First-principles data

AuLuO2 in R-3m, bands: hse06, direction: slowest, kelvin: 300, field: 300, length: 50
functional: ensemble Monte Carlo (on r²SCAN's valleys corrected by HSE06)
μ_e along the field (Monte Carlo, slowest direction): 60 cm²/Vs